{"compound": "Si2 Sn1", "space_group": "P3m1, #156", "method": "N12", "volume [Å³ per atom]": 24}
{"compound": "Co2 Gd1 Ge2", "space_group": "I4/mmm, #139", "method": "MACE-MPA-0 (machine-learned potential)", "remark": "not the ground state", "volume [Å³ per atom]": 16}
{"compound": "TaCo3S4", "space_group": "P-43m", "method": "BEEF-vdW", "remark": "not the ground state; doubtful: the cells may be in different spin or electronic states, so their differences needn't come from the stated change", "volume [Å³ per atom]": 20}
{"compound": "P1 Se1 Sn1", "space_group": "Immm, #71", "method": "DFT-HSE06", "volume [Å³ per atom]": 29}
{"compound": "In6PSb5", "space_group": "C222", "method": "r²SCAN+SOC", "volume [Å³ per atom]": 33}
{"compound": "CaLuS2", "space_group": "R-3m", "method": "OFR2", "volume [Å³ per atom]": 20}
{"compound": "Cu2 Mn1 Se4 Zr1", "space_group": "Fmm2, #42", "method": "DFT-HSE06", "volume [Å³ per atom]": 24}
{"compound": "ordered Ti0.25Zr0.75N", "space_group": "Pmmm, #47", "method": "SOGGA11", "volume [Å³ per atom]": 11}
{"compound": "ordered WGe0.25Si1.75", "space_group": "P4mm, #99", "method": "r²SCAN+SOC", "volume [Å³ per atom]": 14}
{"compound": "Ge1 Te2", "space_group": "P-3m1, #164", "method": "TPSS", "volume [Å³ per atom]": 28}
{"compound": "ZnSiN2", "space_group": "R3m", "method": "PET-MAD-S 1.6 (machine-learned potential)", "volume [Å³ per atom]": 10}
{"compound": "Hf1 Mg6 O8", "space_group": "Fm-3m, #225", "method": "PET-OMat-S (machine-learned potential)", "volume [Å³ per atom]": 11}